formula  symmetry  case  functional  computed energy band gap [eV]
Ru3Ir2NiAl2  P4/mmm  (110) surface, 5.8 Å film  HSE06  0.0
CsTiO6I  C2  -  HSE06  3.7